Sn2Ge6S4TeSe3 (space group Cm) by DFT (PBEsol) → density 5.468 g/cm³, mean distance to the nearest neighbour 2.661 Å, lattice constant a 26.58 Å, lattice constant b 3.932 Å, lattice constant c 6.800 Å, β of the conventional cell 94.99 °
PbF3 (space group I4/mmm) by hybrid DFT (HSE06) → density 4.793 g/cm³, mean distance to the nearest neighbour 2.117 Å, mean distance from Pb to its 6 nearest neighbours 2.253 Å
chalcopyrite CdSiAs2 (space group I-42d) by hybrid DFT (HSE06) → density 5.037 g/cm³, mean distance to the nearest neighbour 2.435 Å, lattice constant a 5.914 Å, lattice constant c 10.95 Å, mean distance from Cd to its 4 nearest neighbours 2.651 Å; vs expt.: density = 5.12 g/cm³ (chalcopyrite, X-ray density, X-ray diffraction), a = 5.884, c = 10.882 Å (chalcopyrite, 298 K)
In2ScAgPd2 (space group I4mm, tetragonal) by DFT (r2SCAN) → density 8.960 g/cm³, mean distance to the nearest neighbour 2.851 Å, lattice constant a 4.794 Å, lattice constant c 19.20 Å, mean distance from Pd to its 8 nearest neighbours 2.875 Å, mean distance from Ag to its 8 nearest neighbours 2.898 Å
FeCoPd2Ni5 (space group Cm, monoclinic) by DFT (r2SCAN) → density 9.725 g/cm³, mean distance to the nearest neighbour 2.480 Å, lattice constant a 10.94 Å, lattice constant b 3.567 Å, lattice constant c 5.723 Å, β of the conventional cell 108.3 °
Mg2ZnHg7S6Se4 (space group C2) by hybrid DFT (HSE06) → density 6.461 g/cm³, mean distance to the nearest neighbour 2.520 Å, lattice constant a 5.934 Å, lattice constant b 29.59 Å, lattice constant c 5.933 Å, β of the conventional cell 90.00 °
Ca8Pd3Au3Zn2 (space group Fmm2, orthorhombic) by DFT (r2SCAN) → density 5.698 g/cm³, mean distance to the nearest neighbour 2.868 Å, lattice constant a 8.197 Å, lattice constant b 8.822 Å, lattice constant c 21.95 Å, mean distance from Au to its 2 nearest neighbours 2.746 Å
Sc2IrRhPt2Zn2 (space group P-4m2, tetragonal) by DFT (r2SCAN) → density 12.28 g/cm³, mean distance to the nearest neighbour 2.706 Å, mean distance from Rh to its 8 nearest neighbours 2.709 Å, mean distance from Ir to its 8 nearest neighbours 2.711 Å
KAu2AsO4 (space group I-42m, tetragonal) by DFT (r2SCAN) → density 7.712 g/cm³, mean distance to the nearest neighbour 2.011 Å, lattice constant a 6.050 Å, lattice constant c 6.728 Å, mean distance from Au to its 4 nearest neighbours 2.364 Å
Cu2CdHg3Ga2Se8 (space group C2) by DFT (r2SCAN) → density 6.573 g/cm³, mean distance to the nearest neighbour 2.493 Å, lattice constant a 8.252 Å, lattice constant b 11.96 Å, lattice constant c 8.252 Å, β of the conventional cell 90.01 °
Au4In3Sb (space group Pmm2, orthorhombic) by DFT (r2SCAN) → density 12.09 g/cm³, mean distance to the nearest neighbour 2.793 Å, mean distance from In to its 7 nearest neighbours 2.965 Å
Hf4Cu11Ni (space group Cm, monoclinic) by DFT (r2SCAN) → density 11.08 g/cm³, mean distance to the nearest neighbour 2.536 Å, lattice constant a 9.081 Å, lattice constant b 8.780 Å, lattice constant c 7.133 Å, β of the conventional cell 129.1 °
Rh4Co4Hg4AlGa3 (space group P-43m, cubic) by DFT (PBEsol) → density 12.22 g/cm³, mean distance to the nearest neighbour 2.647 Å, lattice constant a 6.118 Å, mean distance from Al to its 8 nearest neighbours 2.651 Å, mean distance from Ga to its 8 nearest neighbours 2.649 Å
HfZr2TiS2O6 (space group C2, monoclinic) by hybrid DFT (HSE06) → density 4.750 g/cm³, mean distance to the nearest neighbour 2.012 Å, lattice constant a 6.322 Å, lattice constant b 10.31 Å, lattice constant c 6.287 Å, β of the conventional cell 103.8 °
Cs3Ag3AsP (space group R3m) by hybrid DFT (HSE06) → density 5.149 g/cm³, mean distance to the nearest neighbour 2.956 Å, lattice constant a 6.502 Å, lattice constant c 21.89 Å, mean distance from P to its 3 nearest neighbours 2.449 Å, mean distance from As to its 3 nearest neighbours 2.546 Å
MoWRe2S4Te4 (space group Cm) by r2SCAN+D3(BJ) → density 8.288 g/cm³, mean distance to the nearest neighbour 2.492 Å, lattice constant a 27.39 Å, lattice constant b 3.268 Å, lattice constant c 5.898 Å, β of the conventional cell 101.5 °